Computed values

At the r²SCAN+rVV10 level, the reaction S-S + H2 → S-H + H-S of one molecule with one S-S bond in glassy GeS₂ (at one 2.06 Å bond picked for a low transition state, for a low product and as typical, with the attacked S bonded to 1 S and 1 Ge, and the leaving S to 1 S and 1 Ge at an angle of 101° to the bond, with the molecule beside it, before it reacts) (remark: a learned potential made the glass) shows a Bader charge on the attacked S atom of -0.29 e, a QTAIM charge of the leaving S atom of -0.30 e, a Bader charge on the attacking H atom of the molecule of 0.01 e and a net Bader charge on the transferring H of -0.03 e.